DFT results

Compound; Case; Functional; Remark; Thermochemical onset at 0 K [eV]
the gas-phase dissociative ionization e⁻ + nBuOH → CH3CH2CH2CHOH⁺ + H + 2 e⁻; parent molecule: 1-butanol; B2GP-PLYP-D3(BJ)//ωB97X-D3(BJ); this method's mean absolute error is over its lab check's limit; 10.36
SnF⁺ formation from gas-phase SnFBr (e⁻ + SnFBr → SnF⁺ + Br + 2e⁻); -; ωB97M-V//ωB97X-D3(BJ); not checked against measurements; 10.61
the gas-phase dissociative electron attachment e⁻ + TeMe(SiH3) → TeMe⁻ + SiH3; -; CCSD(T)//ωB97X-D3(BJ); not checked against measurements; 0.89
gas-phase dissociative ionization e⁻ + SnH3(SiMe3) → SnH2(SiMe3) + H⁺ + 2 e⁻; -; CCSD(T)//ωB97X-D3(BJ); not checked against measurements; 16.72